DFT results

Formula  Space group  Functional  Remark  Result
trigonal CaVSbO6  P-31c  r2SCAN shifted to the HSE06 gap  -  long-wavelength refractive index 2.16; high-frequency dielectric constant 4.66; n at 589 nm 2.28; long-wavelength birefringence 0.158; birefringence at 589 nm 0.180; Abbe number Vd 12
orthorhombic Y2AuSn  Amm2  DFT (r2SCAN)  -  bulk modulus B 78 GPa
hexagonal GaNbS2  P-6m2  DFT (r2SCAN)  -  unscreened Drude plasma energy 2.94 eV; minimum unscreened ħω_p over polarizations 2.71 eV; first (lowest) plasmon energy 20.10 eV; percentage of solar radiation absorbed by an opaque slab 54 %; visible light transmission (VLT) through a 10 nm film 39 %; hyperbolic bandwidth 0.00 eV
trigonal Zr2Cu4GaAl  P-3m1  DFT (r2SCAN)  -  occupation n_4p per Ga atom 2.8; normalized first moment of the occupied Ga 4p projected density of states about EF -3.01 eV; occupation n_3p per Al atom 2.7; normalized first moment of the occupied Al 3p projected density of states about EF -2.96 eV
Ta3VIr4  P2/m  DFT (r2SCAN)  -  shear modulus of elasticity 122 GPa; Young's modulus 321 GPa; lateral contraction ratio ν 0.32; density ρ 18.4 g/cm³; modulus of hydrostatic compression 289 GPa; universal anisotropy index A^U 0.71
NbAg2Au8  C2/m  DFT (r2SCAN)  -  CIE L* 85; CIELAB a* -3; b* 1; C* 3
tetragonal Mn3Ni12Si  P4/mmm  DFT (r2SCAN)  metallic, and in good metals electrons carry most of the heat  bulk-to-shear modulus ratio 1.97; longitudinal speed of sound 6.25 km/s; transverse elastic wave velocity vt 3.44 km/s; average acoustic velocity 3.83 km/s; Debye temperature 513 K; amorphous limit of the lattice thermal conductivity 1.5 W/mK
trigonal NaSrCuF6  P312  hybrid DFT (HSE06)  -  calculated bandgap 4.3 eV
tetragonal PdSe  P42/mbc  DFT (r2SCAN)  -  average QTAIM atomic volume of Pd 19.1 Å3; average QTAIM atomic volume of Se 21.0 Å3
trigonal ordered Hf0.75Zr0.25Al2  P3m1  DFT (r2SCAN)  -  Al–Al nearest-neighbor distance 2.56 Å; shortest Hf–Al bond length 3.07 Å; shortest Zr–Al bond length 3.08 Å
orthorhombic ZrAgAu  Imm2  DFT (r2SCAN)  -  enthalpy of formation -0.4 eV/atom
monoclinic C14S4F8  P21/c  r2SCAN+rVV10 shifted to the HSE06 gap  -  optical absorption edge at 1 μm⁻¹ (direct transitions only) 3.51 eV; calculated offset of the absorption onset above the band gap 0.32 eV; optical absorption edge at 10 μm⁻¹ (direct transitions only) 3.88 eV; coefficient of direct absorption for 589 nm light 0.00 per μm; maximum theoretical PV efficiency for a 0.5-micrometer-thick absorber (direct absorption only) 0.9 %
AgMgPdF6  C2/c  DFT (r2SCAN)  -  elastic modulus c46 3.6 GPa
Mg2AgAu5  Pbam  DFT (r2SCAN)  -  mean imaginary dielectric constant ε₂ due to interband transitions at wavelengths of 800 to 2500 nm 21
monoclinic Ba2Al2S5  C2/c  r2SCAN+rVV10  -  occupation n_5p per Ba atom 6.0; occupied Ba 5p band center relative to the valence band maximum -11.87 eV; occupation n_3p per Al atom 1.7; occupation n_3p per S atom 5.1; occupied S 3p band center relative to the valence band maximum -1.72 eV
monoclinic CuGa5  P21/m  DFT (r2SCAN)  -  average Bader charge of Cu -0.37 e; average Bader charge of Ga 0.07 e